Relaxed structures from a DFT study of the gas-phase protolysis InCl3 + CH3SH → In(CH3S)Cl2 + HCl

They can include metastable forms and fragments. Learned potentials proposed many of the starting structures.

A free molecule (1 C, 2 Cl, 3 H, 1 In and 1 S atoms, singlet), relaxed in ωB97X-D3(BJ):
8
pbc="F F F"
In -0.941 0.038 1.417
C 0.748 0.165 -1.282
H 1.627 -0.051 -0.663
H 0.248 -0.774 -1.551
H 1.075 0.669 -2.202
S -0.392 1.316 -0.45
Cl 0.001 -2.057 1.639
Cl -2.367 0.694 3.092

The reactants' complex (1 C, 3 Cl, 4 H, 1 In and 1 S atoms, singlet), relaxed in ωB97X-D3(BJ):
10
pbc="F F F"
In 1.225 -1.255 -0.273
Cl 2.054 -2.122 -2.245
Cl 2.474 0.397 0.786
Cl -0.054 -2.585 1.132
C -1.19 0.919 0.547
H -1.681 0.083 1.062
H -0.3 1.225 1.11
H -1.893 1.751 0.425
S -0.716 0.288 -1.08
H 0.082 1.299 -1.464
